Computed values

tetragonal LiCd2GaTe4 (I-42m)
functional: PBEsol+D3(BJ)
volume per atom: 31 Å³/atom

TlAuI6 (C2/m), (100) surface, 21.6 Å film
functional: PET-MAD-S 1.6 (machine-learned potential)
surface energy per unit area: 0.1 J m-2

hexagonal AuZn5 (10-10) surface (P-62m), d_slab = 12.4 Å
functional: DFT-r2SCAN
surface energy per unit area: 1.0 J m-2

trigonal LaCoPoO6 (P312)
functional: optPBE-vdW
remark: doubtful: it includes the strain energy of another functional's geometry
heat of formation: -1.8 eV per atom

orthorhombic Hf2ZrN (Pnna), neutral interstitial zirconium, 32-atom supercell
functional: DFT-PBEsol
average DOS within approximately ±0.4 eV of the Fermi level: 0.640 states/eV per atom

trigonal Lu2O2Se (11-20) surface (P-3m1), d_slab = 7.4 Å
functional: DFT-HSE06
CBM depth below vacuum: 2.1 eV

tetragonal Ti3RuPd4 (P4/mmm), neutral titanium vacancy (14-fold site), 32-atom supercell
functional: DFT-PBEsol
average DOS within approximately ±0.4 eV of the Fermi level: 0.602 states/eV per atom

orthorhombic La2Pd3AuSb4 (C222), silicon atom occupying an antimony lattice site (site 2 of 3), 1 of 12 replaced
functional: r²SCAN+SOC
average DOS within approximately ±0.4 eV of the Fermi level: 0.357 states/eV per atom

cubic Cs2NaCrF6 (Fm-3m)
functional: r²SCAN+rVV10
largest atomic spin magnetic moment: 2.556 Bohr magnetons

D019 Co3Pt, neutral boron interstitial defect, 24-atom supercell
functional: HSE03
remark: doubtful: the cells may be in different spin or electronic states, so their differences needn't come from the stated change
average DOS within approximately ±0.4 eV of the Fermi level: 0.341 states/eV per atom
spin polarization ratio near the Fermi energy: -41.63 %
total spin moment per cell: 36.8 Bohr magnetons
largest atomic spin magnetic moment: 2.181 Bohr magnetons

trigonal TiVN (P3m1), neutral nitrogen vacancy, 27-atom supercell
functional: DFT-r2SCAN
average DOS within approximately ±0.4 eV of the Fermi level: 0.565 states/eV per atom

hexagonal LaH3O3 (0001) surface, d_slab = 7.6 Å
functional: DFT-HSE06
calculated minimum vertical band gap: 5.733 eV

tetragonal RuPt2Ni2Al5 (P4mm), neutral nickel vacancy (14-fold site), 40-atom supercell
functional: DFT-r2SCAN
average DOS within approximately ±0.4 eV of the Fermi level: 0.372 states/eV per atom

Lu3Te2SeH3 (R32)
functional: DSH
calculated band gap: 2.3 eV

cubic antiperovskite Ca3GeO (Pm-3m), Cl substituting for Ge, 1 in 8
functional: DFT-r2SCAN
remark: doubtful: the moment doesn't fit the electron count, so bands are partly filled on this k-mesh
total spin moment per cell: 0.750 Bohr magnetons
largest atomic spin magnetic moment: 0.044 Bohr magnetons

cubic VMnFeAl (F-43m), germanium atom occupying an aluminum lattice site, 1 of 8 replaced
functional: SevenNet-0 (machine-learned potential)
substitutional energy: 0.0 eV